Calculated properties

LDA predicts that Co5Fe (space group P-62m) has a magnetic moment of 1.7 μB/atom.
PBEsol gives the neutral bromine vacancy in NiCsBr3 (space group P6_3/mmc) (simulation box of 30 atoms) a calculated max. energy gap near EF of 0.315 eV and a calculated HOMO-LUMO gap of 0.128 eV.
PBEsol gives the (1 0 0) face of SnInCu2 (space group Pmmn) (8.1-Å-thick slab) an E_vac − EF of 4.5 eV.
PET-OMAD-S (machine-learned potential) gives the (1 0 0) face of MoTa3 (space group I4/mmm) (11.5-Å-thick slab) a surface energy σ of 2.7 J m-2.
LDA gives MoCrCN (space group P3m1) a D(E) averaged from about 0.2 eV below to about 0.2 eV above EF of 0.396 states/eV per atom.
HSE03 gives LiCu4Zn4 (space group I4/mmm) a D(E) averaged from about 0.4 eV below to about 0.4 eV above EF of 0.235 states/eV per atom.
PBEsol predicts that the neutral calcium vacancy in Zn2CaSrAs3 (space group P-1) (supercell size: 28 atoms, reference: pure elements) has a defect formation energy of 3.7 eV.
PET-OMAD-S (machine-learned potential) predicts that GaSi3C3N (space group Pm) has a G_VRH of 156.9 GPa, a polycrystalline Young's modulus (Hill) of 375.3 GPa, a Poisson's ratio νH in the Hill approximation of 0.196, an empirically estimated Vickers hardness of 23.69 GPa, a longitudinal acoustic velocity (polycrystalline average) of 10.16 km/s and a polycrystalline transverse sound velocity of 6.246 km/s.
PBEsol gives the (11-20) face of WHfSi2C4 (space group P3m1) (8.0-Å-thick slab) a surface energy σ of 1.7 J m-2.
r2SCAN-L gives lithium on the platinum site (site 2 of 2) in D024 Pt3Ti (space group P6_3/mmc) (1 out of 24) (remark: doubtful: the cell isn't fully relaxed) a ΔE_sub of 0.1 eV.
vdW-DF2 predicts that titanium on the hafnium site in Zn5Zr4Hf (space group P4/mmm) (1 out of 4) (remark: doubtful: it includes the strain energy of another functional's geometry) has a ΔE_sub of 0.1 eV.
WC gives Sn2TeSe (space group P4/mmm) (remark: doubtful: it includes the strain energy of another functional's geometry) an energy relative to the composition-weighted average of SnTe and SnSe in their Fm-3m forms of 31.85 meV/atom.
r2SCAN+rVV10 predicts that Zn4TeS3 (space group P-43m) has a formation energy of -0.8 eV/atom.
r2SCAN+rVV10 predicts that zinc on the gallium site in GaAg2ScS4 (space group I-4) (1 out of 5) has a calculated max. energy gap near EF of 2.144 eV and a calculated HOMO-LUMO gap of 0.000 eV.
optPBE-vdW gives the neutral aluminum vacancy (site 5 of 7) in Al7P2As5 (space group Cm) (simulation box of 42 atoms) a calculated max. energy gap near EF of 1.391 eV and a calculated HOMO-LUMO gap of 0.000 eV.
HSEsol gives ScCo4Sb2 (space group P42/mnm) a D(E) averaged from about 0.4 eV below to about 0.4 eV above EF of 0.220 states/eV per atom, a spin polarisation in the vicinity of the Fermi level of -27.69 % and a maximum spin magnetic moment on a single atom of 1.840 μB.
PET-OMat-S (machine-learned potential) predicts that yttrium on the scandium site in Ni2ScGe2 (space group I4/mmm) (1 out of 5) has a ΔE_sub of -0.5 eV.
HSE12s gives a slab cut parallel to the (110) plane of PdPt8 (approx. thickness: 12 Å, orientation: {100} (parent cubic basis), substitution: Ir for outermost Pt) an E_vac − EF of 6.1 eV.
HSE06 predicts that neutral hydrogen at an interstitial site in AlIn7Ba2 (space group P-4m2) (simulation box of 40 atoms) has a D(E) averaged from about 0.4 eV below to about 0.4 eV above EF of 0.227 states/eV per atom.
MACE-MPA-0 (machine-learned potential) gives Rh4NbHf5 (space group P4/mmm) a G_VRH of 44.30 GPa, a polycrystalline Young's modulus (Hill) of 121.9 GPa, an elastic constant C11 of 223.1 GPa, an elastic constant C12 of 150.6 GPa, an elastic constant C13 of 133.8 GPa and an elastic constant C33 of 198.0 GPa.
PBEsol gives the (10-10) face of CoAgRb2Cl6 (space group P-3m1) (17.8-Å-thick slab) a surface energy σ of 0.1 J m-2.
r2SCAN gives BiTeS2O (space group P4/nmm) a unit-cell edge length a of 3.965 Å and a lattice parameter c of 13.29 Å.
HSE06 gives the (10-10) face of hexagonal Laves phase Ir2Mg (13.4-Å-thick slab) an E_vac − EF of 4.2 eV.
vdW-DF predicts that the (1 0 0) face of AlPd2ScSr (space group I-4m2) (6.4-Å-thick slab) has an E_vac − EF of 2.9 eV.